| Formula | Symmetry | System | Method | Remark | Result |
|---|---|---|---|---|---|
| Ti₃Pd₅ | #123 | at 10 GPa | vdW-DF3-opt1 | - | density of states within about 0.2 eV of the Fermi level 0.641 states/eV per atom |
| Mg₂LaTaO₆ | #148 | +1% uniaxial strain along [11-20] | AM05 | - | theoretical band gap 4.2 eV |
| C₆BrI₂N₃O₆ | #5 | - | HSE06+D3(BJ) | - | mean electron mass 3.21 m_e |
| Rh₄AuMg₃ | #141 | at 2.5 GPa | mBEEF | - | density of states within about 0.4 eV of the Fermi level 0.774 states/eV per atom |
| Mg₄Nb₂S₉ | #176 | - | LAK | doubtful: it includes the strain energy of another functional's geometry | energy of formation -1.3 eV/atom |
| SnCdTeSe | #123 | - | DFT (PBEsol) | - | volume 27 Å³/atom |
| Sc₄TeS₂ | #63 | +1.5% biaxial strain in the (010) plane | SevenNet-0 (machine-learned potential) | - | energy relative to the unstrained cell 1.498 meV/atom; mean in-plane stress, positive in tension 0.790 GPa |
| CsKIn₂O₂ | #8 | - | DFT (r2SCAN) | - | lattice constant a 13.99 Å; lattice constant b 3.576 Å; lattice constant c 6.466 Å; density 4.626 g/cm³; mean distance to the nearest neighbour 2.445 Å; β of the conventional cell 105.7 ° |
| Li2InGaSe2Te2 | P1 | - | PET-OMAD-S+D3(BJ) (machine-learned potential) | - | bulk modulus 34 GPa |
| La₂CoAg | #11 | - | PET-OMat-S (machine-learned potential) | doubtful: it relaxed to a cell whose proportions differ from the given one's by over 8%; without LO-TO splitting | top optical phonon 139 cm-1 |
| SrGaTaO₅ | #15 | -1.5% uniaxial strain along [010] | PET-OMat-S (machine-learned potential) | - | energy relative to the unstrained cell 1.926 meV/atom; uniaxial stress, positive in tension -2.880 GPa |
| Cs3InF6 | I4/mmm | - | DD-RSH-CAM | - | theoretical band gap 10.4 eV |
| CrCu₃ | #139 | - | DFT (r2SCAN) | - | density 8.150 g/cm³; mean distance to the nearest neighbour 2.577 Å; lattice constant a 3.725 Å; lattice constant c 7.127 Å; mean distance from the Cu site to its 12 nearest neighbours 2.596 Å |
| Cu2MoO4 | Fd-3m | - | hybrid DFT (HSE06) | - | theoretical smallest direct gap 2.543 eV |
| ScPt₅As | #123 | - | DFT (r2SCAN) | - | density of states within about 0.2 eV of the Fermi level 0.226 states/eV per atom; shear modulus (Hill average) 76.22 GPa; Young's modulus (Hill average) 203.7 GPa; elastic constant C11 295.8 GPa; elastic constant C12 173.1 GPa; elastic constant C13 159.9 GPa |
| HgZnSe2 | P63mc | - | PET-OMat-S (machine-learned potential) | - | lowest optical phonon at the zone centre (negative if imaginary) 22.04 cm⁻¹ |